Calculated properties

Cs2MoCl5 in P4/mmm, no. 123 | PBEsol+SOC (remark: not the ground state) | magnetic moment: 0.4 μB per atom